Computed values

crystal  space group  theory  B_0 [GPa]
Ge6Mn6Sm  P6/mmm, No. 191  r2SCAN  128